Simulation summary

At the r²SCAN level, an O atom (neighbours Ga at 1.85 Å (which has 4 O), Zn at 2.05 Å (4 O), Zn at 2.13 Å (5 O), In at 2.15 Å (5 O); 3.01 Å from the defect) at an O vacancy (charge 0; the missing O was bonded to 1 In, 1 Ga and 1 Zn; nearest metals Ga at 1.8 Å, In at 2.1 Å, Zn at 2.4 Å, Ga at 2.8 Å and Ga at 3.2 Å) in amorphous InGaZnO4 (remark: not checked against measurements; a learned potential made the glass; it may ionize in a larger cell; with the core hole its sign may differ) shows an O 1s XPS binding energy shift (initial-state approximation) referenced to the mean of all O sites in the defect-free film of 0.38 eV and an O 1s binding energy shift in the initial-state approximation, relative to the same atom without the defect of 0.26 eV.